First-principles data

HSE predicts that CoPdNi4 (Cmmm) (+2.25% biaxial strain in the (001) plane) (remark: doubtful: it relaxed to a cell whose proportions differ from the given one's by over 8%) has a DOS near E_F (about ±0.2 eV) of 0.395 states/eV per atom, a spin polarisation near the Fermi level of -44.75 %, a maximum local spin moment of 2.222 μ_B and a direction-averaged in-plane stress σ_ip (positive for tension) of 0.785 GPa.
LDA predicts that BiFeB₂O₆ (R3̄) (remark: not the ground state) has an electron band mass of 1.58 m_0.